Calculated properties

antiparallel heterostructure with CdI2-type ZnBr2 as the upper layer and SnSe2 as the lower layer, AbC AcB stacked, bottom-up stacking notation, uppercase anions, strained into a commensurate 1×1 cell
functional: rev-vdW-DF2
remark: not checked against measurements; sensitive to the choice of valence shells
d_int (distance between the layers' facing atomic planes): 3.179 angstrom

a bilayer of GaSe-type GaInS2 (S-Ga-In-S from the bottom) in AbbA BccB stacking, sites lettered from the bottom, anions in capitals
functional: optB86b-vdW
remark: not checked against measurements
d_int (distance between the layers' facing atomic planes): 3.018 angstrom
electrostatic potential step Δφ across the slab (vacuum above minus below): -680.5 mV
ω_shear (rigid layers): 15.9 cm⁻¹
interlayer breathing mode of rigid layers: 28.2 cm⁻¹

parallel-stacked bilayer GaSe in the AbbA BccB configuration, compressive normal stress of 1 GPa across the layers, letters run bottom to top, capital letters denote anions
functional: r²SCAN+rVV10
remark: not checked against measurements
d_int (distance between the layers' facing atomic planes): 3.130 angstrom
electrostatic potential step Δφ across the slab (vacuum above minus below): -25.9 mV
ω_shear (rigid layers): 16.3 cm⁻¹
interlayer breathing mode of rigid layers: 31.0 cm⁻¹
difference in mean electrostatic potential at the atomic sites (upper layer minus lower): -26.9 mV
Δn_e transferred from the lower to the upper layer: 1.01 ×10¹² cm⁻²

parallel-stacked bilayer GaS in the AbbA BccB configuration, under +4% biaxial strain, stacking listed bottom to top, anions in uppercase
functional: rev-vdW-DF2
remark: not checked against measurements
d_int (distance between the layers' facing atomic planes): 3.065 angstrom
electrostatic potential step Δφ across the slab (vacuum above minus below): -0.6 mV
ω_shear (rigid layers): 17.5 cm⁻¹
interlayer breathing mode of rigid layers: 30.6 cm⁻¹
difference in mean electrostatic potential at the atomic sites (upper layer minus lower): -1.2 mV

bilayer of PtSSe (S-Pt-Se from the bottom) on HfS2 in AbC AcB stacking, bottom-up stacking notation, uppercase anions, strained into a commensurate 1×1 cell
functional: optB86b-vdW
remark: not checked against measurements; sensitive to the choice of valence shells
d_int (distance between the layers' facing atomic planes): 2.942 angstrom

bilayer of SnSSe (S-Sn-Se from the bottom) in AbC AbC stacking, stacking written from the bottom layer up, anion sites capitalized
functional: rev-vdW-DF2
remark: not checked against measurements; sensitive to the choice of valence shells
d_int (distance between the layers' facing atomic planes): 2.907 angstrom